DFT results

1. amorphous Ga2O3, O atom (bonded to 3 Ga at 1.87 to 1.95 Å) (the 3rd highest in coupling of 3 such), defect-free, quenched sample 1: HSE06 on r2SCAN geometries (remark: such values missed their lab check; a learned potential made the glass) C_Q (e²qQ/h) of ¹⁷O 5.55 MHz
2. reduced-density amorphous InGaZnO$_{4}$ (ρ = 5.53 g cm⁻³), O atom (bonded to 3 In and 1 Zn; 2.70 Å from the defect) at an O vacancy holding one H (charge -1; as H on metal; the missing O was bonded to 4 In; nearest metals In at 1.9 Å, In at 2.0 Å, In at 2.5 Å, In at 2.7 Å and Ga at 3.6 Å): LAK on r2SCAN geometries (remark: such values missed their lab check; a learned potential made the glass; metals trap two of the electrons, and in HSE06 such forms are almost never as stable as charge +1; includes a lasting rearrangement of the glass) C_Q (e²qQ/h) of ¹⁷O 0.67 MHz
3. indium gallium oxide (amorphous, 1 In per 1 Ga), O atom (bonded to 1 In and 2 Ga; 2.74 Å from the defect) at interstitial H (charge +1; as a hydroxyl; nearest metals Ga at 2.5 Å, Ga at 2.7 Å, In at 2.7 Å, In at 2.7 Å and Ga at 2.8 Å): LAK on r2SCAN geometries (remark: such values missed their lab check; a learned potential made the glass) C_Q (e²qQ/h) of ¹⁷O 5.85 MHz
4. amorphous multicomponent oxide with In, Ga and Zn cations in a mole ratio of 2:1:2, O atom (bonded to 3 In and 1 Zn; 2.92 Å from the defect) at an O vacancy holding one H (charge -1; as H on metal; the missing O was bonded to 2 Ga and 1 Zn; nearest metals Zn at 1.7 Å, Ga at 1.8 Å, Ga at 2.6 Å, Zn at 2.9 Å and In at 3.2 Å): LAK on r2SCAN geometries (remark: such values missed their lab check; a learned potential made the glass; it may ionize in a larger cell; metals trap two of the electrons, and in HSE06 such forms are almost never as stable as charge +1; includes a lasting rearrangement of the glass) C_Q (e²qQ/h) of ¹⁷O 4.04 MHz
5. amorphous multicomponent oxide with In, Ga and Zn cations in a mole ratio of 2:1:1, O atom (of a hydroxyl; neighbours Ga at 1.93 Å (which has 4 O), Zn at 2.01 Å (5 O), In at 2.30 Å (6 O); H at 0.974 Å; 0.97 Å from the defect) at interstitial H (charge -1; as a hydroxyl; nearest metals Ga at 2.3 Å, Zn at 2.5 Å, In at 2.7 Å, In at 2.8 Å and Zn at 2.8 Å): DFT-r2SCAN (remark: such values missed their lab check; a learned potential made the glass; it may ionize in a larger cell; metals trap two of the electrons, and in HSE06 such forms are almost never as stable as charge +1; includes a lasting rearrangement of the glass) C_Q (e²qQ/h) of ¹⁷O -6.18 MHz, electric field gradient asymmetry parameter 0.54
6. amorphous multicomponent oxide with In, Ga and Zn cations in a mole ratio of 5:1:3, O atom (bonded to 4 In at 2.15 to 2.39 Å), defect-free, melt-quenched sample 4: HSE06 on r2SCAN geometries (remark: such values missed their lab check; a learned potential made the glass; the sign means little, as η is near 1) C_Q (e²qQ/h) of ¹⁷O -2.80 MHz
7. amorphous multicomponent oxide with In, Ga and Zn cations in a mole ratio of 3:1:1, O atom (bonded to 2 In, 1 Ga and 1 Zn; 3.62 Å from the defect) at interstitial H (charge +1; as a hydroxyl; nearest metals In at 2.4 Å, In at 2.8 Å, Zn at 2.8 Å, In at 2.8 Å and In at 2.9 Å): DFT-r2SCAN (remark: such values missed their lab check; a learned potential made the glass; the sign means little, as η is near 1) C_Q (e²qQ/h) of ¹⁷O 1.24 MHz, electric field gradient asymmetry parameter 0.98
8. amorphous multicomponent oxide with In, Ga and Zn cations in a mole ratio of 1:1:4, O atom (bonded to 4 Zn; 2.95 Å from the defect) at interstitial H (charge +1; as a hydroxyl; nearest metals Ga at 2.5 Å, Zn at 2.5 Å, Zn at 2.6 Å, Zn at 2.7 Å and In at 2.8 Å): LAK on r2SCAN geometries (remark: such values missed their lab check; a learned potential made the glass) C_Q (e²qQ/h) of ¹⁷O 2.72 MHz
9. amorphous multicomponent oxide with In, Ga and Zn cations in a mole ratio of 1:4:1, O atom (bonded to 2 Ga and 1 Zn; 2.92 Å from the defect) at an O vacancy (charge 0; the missing O was bonded to 1 In and 2 Ga; nearest metals Ga at 1.3 Å, Ga at 1.7 Å, In at 2.5 Å, Ga at 3.1 Å and Ga at 3.4 Å): LAK on r2SCAN geometries (remark: such values missed their lab check; a learned potential made the glass; the sign means little, as η is near 1) C_Q (e²qQ/h) of ¹⁷O -4.25 MHz
10. amorphous multicomponent oxide with In, Ga and Zn cations in a mole ratio of 1:3:6, O atom (bonded to 1 Ga and 2 Zn; to 1 Ga and 3 Zn without the defect; 2.93 Å from the defect) at an O vacancy holding two H (charge 0; as two H on metals; the missing O was bonded to 1 Ga and 3 Zn; nearest metals Zn at 2.0 Å, Zn at 2.1 Å, Ga at 2.6 Å, Zn at 2.8 Å and Zn at 3.3 Å): LAK on r2SCAN geometries (remark: such values missed their lab check; a learned potential made the glass) C_Q (e²qQ/h) of ¹⁷O 3.41 MHz
11. amorphous multicomponent oxide with In, Ga and Zn cations in a mole ratio of 1:1:2, O atom (bonded to 2 In and 1 Zn; 3.82 Å from the defect) at interstitial H (charge +1; as a hydroxyl; nearest metals Zn at 2.3 Å, In at 2.5 Å, Zn at 2.6 Å, In at 2.7 Å and Zn at 3.2 Å): HSE06 on r2SCAN geometries (remark: such values missed their lab check; a learned potential made the glass) C_Q (e²qQ/h) of ¹⁷O 6.16 MHz
12. amorphous In-Ga-Zn oxide (In:Ga:Zn = 2:1:3), O atom (bonded to 2 In, 1 Ga and 1 Zn; 2.84 Å from the defect) at an O vacancy holding two H (charge 0; as two H on metals; the missing O was bonded to 1 In and 2 Zn; nearest metals Zn at 2.2 Å, In at 2.2 Å, Zn at 2.4 Å, In at 2.9 Å and Zn at 3.2 Å): HSE06 on r2SCAN geometries (remark: such values missed their lab check; a learned potential made the glass) C_Q (e²qQ/h) of ¹⁷O -2.73 MHz
13. amorphous In-Ga-Zn oxide (In:Ga:Zn = 2:2:1), O atom (bonded to 2 In, 1 Ga and 1 Zn; 3.13 Å from the defect) at interstitial H (charge -1; as H on metal; nearest metals Zn at 1.6 Å, In at 1.9 Å, In at 3.0 Å, Zn at 3.3 Å and Zn at 3.3 Å): LAK on r2SCAN geometries (remark: such values missed their lab check; a learned potential made the glass; usually not the lowest form at this charge; includes a lasting rearrangement of the glass) C_Q (e²qQ/h) of ¹⁷O -2.26 MHz
14. amorphous multicomponent oxide with In, Ga and Zn cations in a mole ratio of 2:3:1, O atom (bonded to 1 In and 3 Ga; 2.59 Å from the defect) at an O vacancy holding one H (charge +1; as H on metal; the missing O was bonded to 1 In and 2 Ga; nearest metals Ga at 1.8 Å, In at 2.2 Å, Ga at 2.9 Å, Ga at 3.4 Å and Ga at 3.6 Å): HSE06 on r2SCAN geometries (remark: such values missed their lab check; a learned potential made the glass; includes a lasting rearrangement of the glass) C_Q (e²qQ/h) of ¹⁷O 2.03 MHz